Computed values

We ran LDA on TiSi$_5$C$_6$ [No. 156] and found that its m$_e$* is 0.49 m₀.

We ran MS-B86bl on Ca$_2$OTe [No. 129] and found that its m$_e$* is 0.37 m₀.

When In$_3$Al$_3$P$_5$As [No. 8] is calculated with r2SCAN, the m$_e$* is 0.29 m₀.

We ran PBEsol on MgGa$_2$S$_2$Te$_2$ [No. 5] and found that its m$_e$* is 0.23 m₀.

When Cs$_2$NaRhI$_4$Br$_2$ [No. 12] is calculated with MGGAC (remark: doubtful), the m$_e$* is 1.23 m₀.

When CaSc$_2$O$_4$ [No. 227] is calculated with v2-sregTM, the m$_e$* is 0.86 m₀.

We ran PBEsol+U on MgCu$_2$SiTe$_3$Se [No. 8] (remark: doubtful) and found that its m$_e$* is 0.14 m₀.

When In$_2$SSe$_2$ [No. 44] is calculated with r2SCAN, the m$_e$* is 0.17 m₀.

We ran PBEsol on CaO$_7$Si$_2$Sn [C2] and found that its m$_e$* is 0.45 m₀.

We ran PBEsol+D3(BJ) on Cd$_2$ZnSeTe$_2$ [No. 36] and found that its m$_e$* is 0.08 m₀.

We ran HSE06 on SrCa$_2$S$_3$ [No. 164] and found that its m$_e$* is 0.40 m₀.

When Rb$_3$Cd$_2$Cl$_7$ [No. 139] is calculated with r2SCAN+rVV10, the m$_e$* is 0.44 m₀.

When Sc2O2ClI [P4mm] is calculated with mBEEF, the m$_e$* is 2.85 m₀.

When Cu$_2$AlBSe$_4$ [No. 82] is calculated with HSEsol, the m$_e$* is 0.40 m₀.

When Li$_3$NbO$_4$ [No. 121] is calculated with HSE06, the m$_e$* is 2.23 m₀.

We ran PBEsol on MgAl$_2$GeN$_4$ [No. 121] and found that its m$_e$* is 0.32 m₀.

We ran r2SCAN on Na$_3$TeO$_3$F$_3$ [No. 146] and found that its m$_e$* is 0.69 m₀.

We ran PBEsol on ordered ZnSe$_{0.8}$Te$_{0.2}$ [No. 160] and found that its m$_e$* is 0.08 m₀.

We ran rVV10 on TlInH$_2$S$_2$ [No. 2] and found that its m$_e$* is 0.26 m₀.

We ran LDA on sylvite (KCl) and found that its m$_e$* is 0.41 m₀. When KCl (Fm-3m) is measured, the electron mass is 0.9 m_e (polaron mass, approximate, cyclotron resonance).

When Sc$_4$In$_3$N$_7$ [No. 166] is calculated with r2SCAN, the m$_e$* is 0.44 m₀.

We ran r2SCAN+D3(BJ)-ATM on CdAlInSeTe$_3$ [No. 1] and found that its m$_e$* is 0.18 m₀.

When ordered NaIn$_{0.5}$Al$_{0.5}$SeS [No. 5] is calculated with TASK, the m$_e$* is 0.56 m₀.

When RbK2NaCl4 [P2/m] is calculated with LDA, the m$_e$* is 0.41 m₀.

When ordered Cd$_{0.25}$Zn$_{0.75}$Se$_{0.75}$Te$_{0.25}$ [No. 160] is calculated with PBEsol, the m$_e$* is 0.08 m₀.

When HfSi$_2$C$_3$ [No. 25] is calculated with r2SCAN, the m$_e$* is 0.37 m₀.

When AlSnSe$_3$ [No. 162] is calculated with r2SCAN+D3(BJ), the m$_e$* is 0.15 m₀.

When RbIBr$_2$ [No. 166] is calculated with r2SCAN, the m$_e$* is 0.90 m₀.

We ran PBEsol on B2NP [P-4m2] (remark: doubtful) and found that its m$_e$* is 0.31 m₀.

We ran AM05 on ordered K$_{0.5}$Rb$_{0.5}$NaS [No. 99] and found that its m$_e$* is 0.29 m₀.

When ordered CsLiMg$_{0.5}$Zn$_{0.5}$S$_2$ [No. 21] is calculated with TASK, the m$_e$* is 0.45 m₀.

When Sc$_2$O$_2$S [No. 164] is calculated with LAK, the m$_e$* is 0.84 m₀.